Ge7Sn5 [P2], neutral germanium vacancy (site 2 of 4), 24 atoms per supercell by HSE06 hybrid DFT -> density of states within about 0.4 eV of the Fermi level 0.183 states/eV per atom
S2Se4Sn2Zr [Cm] by DFT-LDA (remark: doubtful: the gap is so narrow that the bands may be inverted) -> hole mass (harmonic mean over directions) 0.388 m_e
Cd4NaP3 [R-3m], (11-20) slab, film 10.8 angstroms in thickness by DFT (PBEsol) -> work function 4.62 eV
CSc3Zn [Cmcm] by r2SCAN+rVV10 -> formation energy -0.49 eV/atom
Co3Ir3W2 [Amm2], platinum-on-iridium substitution (site 1 of 2), 1 out of 12 by r2SCAN meta-GGA -> lattice constant a 4.293 Å, lattice constant b 5.391 Å, lattice constant c 9.170 Å, mean distance from the doped site to its 12 nearest neighbours 2.679 Å, change in volume per atom 0.354 %
O4V2Zn [I41/amd], manganese-on-vanadium substitution, 1 out of 8 by HSE06 hybrid DFT (remark: doubtful: the cell isn't fully relaxed) -> substitution energy 2.23 eV
Ba2TiS3Se [Immm], (010) surface, 4.9 Å film by r2SCAN meta-GGA -> mean distance to the nearest neighbour 2.605 Å, distance between the film's outermost nuclei 4.035 Å, shortest distance between two atoms 2.411 Å
CNSc4 [P2/m], neutral nitrogen vacancy, 24-atom cell, μ_i = μ_i(pure element) by vdW-DF-C09 (remark: doubtful: it includes the strain energy of another functional's geometry) -> formation energy 5.28 eV
Ag2Au9Cu [Cmmm] by HSE06 hybrid DFT -> density of states within about 0.4 eV of the Fermi level 0.226 states/eV per atom, energy of mixing from Au3Cu and Au3Ag in the P4/mmm structure 12.58 meV/atom
TaRuCoZn [F-43m] by r2SCAN+rVV10 -> density of states within about 0.4 eV of the Fermi level 0.217 states/eV per atom
AlGaIn3Sb5 [Imm2], (100) slab, film 9.0 angstroms in thickness by HISS -> electron affinity 3.79 eV
CoNb3S6 [P6322] by r2SCAN meta-GGA -> density of states within about 0.4 eV of the Fermi level 0.418 states/eV per atom